LiMoF4 in P21/c, temperature: 300
functional: r2SCAN+U+rVV10
remark: without scattering by spins
lattice thermal conductivity in its best direction at 300 K by the Boltzmann equation in r2SCAN+U: 3.48 W/(m K)
mean lattice thermal conductivity with one isotope of each element at 300 K by the Boltzmann equation in r2SCAN+U: 2.82 W/(m K)
lattice thermal conductivity along a at 300 K by the Boltzmann equation in r2SCAN+U: 2.33 W/(m K)
lattice thermal conductivity along b at 300 K by the Boltzmann equation in r2SCAN+U: 2.81 W/(m K)
lattice thermal conductivity along c at 300 K by the Boltzmann equation in r2SCAN+U: 3.48 W/(m K)

(011̄5)-oriented TiV₂N₃ surface in #166
functional: r²SCAN
surface energy: 1.7 J/m2

Ta₂Nb₂C₃S₂ in #164
functional: r2SCAN+rVV10
density: 8.78 g/cm³
energy above competing phases: 21 meV/atom
cohesive energy: 7.52 eV/atom
states at Fermi level: 0.14 per eV per atom

KMoO₃ in #221, compare: mixture
functional: PBEsol against the same mixture relaxed again
energy in PBEsol above the mixture of its competing phases: -28 meV per atom

TaMoCN in #25
functional: r²SCAN
formation energy: -0.7 eV/atom

Mg₂GeTe₄ in #62, temperature: 900, bands: hse06, carriers: holes, doping: 19
functional: phonons at Γ and the response to a field (r2SCAN)
static permittivity, as AMSET was given it: 13.0
polar phonon's effective energy: 27 meV

La₂SiO in #129, spin-orbit: if heavy
functional: r2SCAN with the coupling to phonons
Sommerfeld coefficient γ in r2SCAN, with any correction for spin-orbit coupling: 3.60 mJ/(mol K²)

Y₄Al₄O₁₁ in #1
functional: r²SCAN
density: 5.23 g/cm³
energy above competing phases: 82 meV/atom
cohesive energy: 6.72 eV/atom

(112̄0)-oriented ordered W₀.₂₅Mo₀.₇₅Te₂ surface in #160
functional: r2SCAN+rVV10
remark: perhaps lowered by a distortion
surface energy: 1.0 J/m2

(NO)(PF6) in P21
functional: HSE
calculated least direct gap: 4.65 eV

Co₂Be₉B in #160
functional: r²SCAN
shear modulus: 164 GPa
Young's modulus: 373 GPa

Cu3BO3 in R-3c
functional: r²SCAN
density: 5.05 g/cm³
energy above competing phases: 96 meV/atom